Calculations on PtAgAuZn in P4mm with r2SCAN yield an interband part of Im ε(ω) at a photon energy of 3 eV of 7.7 and an interband part of Im ε(ω) at a photon energy of 5 eV of 5.4.